Calculated properties

## Cd₄MgS₄Se in #160, +1.6% biaxial strain in the (11-20) plane
DSH results
theoretical lowest direct band-gap energy E_dir: 2.202 eV